DFT results

r2SCAN+rVV10 predicts that Hg2Zn2TeSe3 (C2, #5) has a net moment of 0.00 μB/atom.
r2SCAN predicts that MnFe (Pmma, #51) has a net moment of 0.00 μB/atom.
r2SCAN predicts that MnFePd6 (P4/mmm, #123) has a net moment of 1.16 μB/atom.
r2SCAN predicts that Hf2ZrNi4Si4 (Immm, #71) has a net moment of 0.00 μB/atom.